Q: What does GGA-PBEsol give for WBeB [#109]?
A: The total magnetic moment per atom is 0.00 μB/atom.

Q: What does r²SCAN+rVV10 give for Rb₃In₈ [#139]?
A: The E_f is -0.21 eV/atom.

Task: estimate the r²SCAN+rVV10 result for NaBa3Cl7 [P63].
Answer: ε(0) 7.5

Q: What does r²SCAN+rVV10 give for orthorhombic zinc tin nitride [#33]?
A: The conduction-band effective mass is 0.08 m_0.

Task: estimate the G0W0@r²SCAN result for RaZrO₃ [#221].
Answer: smallest direct energy gap from single-shot GW with r²SCAN orbitals and eigenvalues 5.32 eV and ΔEg (direct minus fundamental, G0W0 from r²SCAN) 0.21 eV

When Bi2O2(TeO3) (smirnite, Aem2) is measured, the refractive index is 2.46 (at 589 nm, greatest principal value).
Task: estimate the r²SCAN, of the electrons alone, at long wavelengths result for Bi₂O₂(TeO₃) [#8].
Answer: refractive index (RI) 2.275 and optical birefringence 0.032

Task: estimate the HSE06 with spin-orbit coupling result for RbCdSb [#194].
Answer: bandgap calculated using HSE06 with SOC 0.53 eV and E_inv (HSE06, negative for inverted bands) 0.53 eV

Measurements on ZnTa2O6 (Pbcn) find a band gap of 4.36 eV.
Q: What does DD-r²SCANH with spin-orbit coupling give for ZnTa2O6 [P42/mnm]?
A: The computed band-gap energy is 5.12 eV.